revPBE gives half-Heusler MgCuSb (#216) a density of states within about 0.4 eV of the Fermi energy of 0.135 states/eV per atom.
DFT (PBE) gives the point defect Bi_Te in PtSeTe (#156) (1/9 substitution) a density of states within about 0.4 eV of the Fermi energy of 0.312 states/eV per atom.
DFT (PBE) gives Ta12Ga3Ge (#202) a density of states within about 0.4 eV of the Fermi energy of 1.136 states/eV per atom and a mixing energy relative to Ta3Ge and Ta3Ga in the Pm-3n structure of 2.044 meV atom⁻¹.
AM05 predicts that the point defect Ni_Mo^× (next to 8 Al and 2 Cu) in Mo2CuNiAl8 (#123) (supercell of 24 atoms) has a density of states within about 0.4 eV of the Fermi energy of 0.352 states/eV per atom.